Calculated properties

Ir7Ru in P-6m2 by revTPSS (remark: doubtful: it includes the strain energy of another functional's geometry) → energy of mixing from Ru and Ir in the P63/mmc structure -29.20 meV/atom